Computed values

CoAg3Cu2 [C2/m]; HSE06; electronic DOS in a window of about ±0.2 eV centered on the Fermi energy: 0.244 states/eV per atom; spin polarization near EF: -5.92 %; maximum site-projected spin moment: 2.011 μ_B
(1 0 1)-oriented Ti4IrRh surface [P4/mmm], 5.8-Å-thick slab; r2SCAN; WF: 3.2 eV